{"formula": "WNbC2", "sg": "R-3m, rhombohedral", "xc": "WC", "theoretical band gap [eV]": 0.00}
{"formula": "β-Si3N4", "sg": "P63/m", "case": "+0.75% uniaxial strain along [0001]", "measured": "unstrained Si3N4 (amorphous): band gap = 5.0 eV (stoichiometric)", "xc": "HSE06@PBE", "theoretical band gap [eV]": 5.55}
{"formula": "Re3Mn3In2C2", "sg": "P-4m2, tetragonal", "case": "-4.5% biaxial strain in the (001) plane", "xc": "SCAN", "remark": "not the ground state", "density of states within about 0.2 eV of the Fermi level [states/eV per atom]": 0.639, "spin polarisation near the Fermi level [%]": -23.01, "largest spin moment on one atom [μB]": 3.139}
{"formula": "Sn2ZrTiO6", "sg": "Amm2, orthorhombic", "case": "+1.5% biaxial strain in the (001) plane", "xc": "r²SCAN", "longest distance from Sn to its first shell of neighbours [Å]": 2.593, "strain normal to the (001) plane [%]": -1.472}